compound & case & method & remark & quadrupole coupling C_Q of ¹⁷O [MHz] \\
\hline
amorphous InGaZnO$_{4}$ (a-InGaZnO$_{4}$) & O atom (bonded to 1 In, 2 Ga and 1 Zn at 1.87 to 2.17 Å), pristine, quenched model 4 & LAK on r2SCAN geometries & such values missed their lab check; a learned potential made the glass & 3.29 \\